DFT results

According to DFT-r2SCAN, the Mn_Cr defect in α-chromium (1 in 32) (remark: doubtful: the cells may be in different spin or electronic states, so their differences needn't come from the stated change) has a lattice constant a of 2.961 Å, a mean distance from the doped site to its 8 nearest neighbours of 2.572 Å and a change in volume per atom of 14.64 %. According to DFT-r2SCAN, Sb substituting for Sn in TiNi2Sn [Fm-3m] (1 in 8) has a lattice constant a of 6.067 Å, a mean distance from the doped site to its 8 nearest neighbours of 2.603 Å and a change in volume per atom of 0.004 %.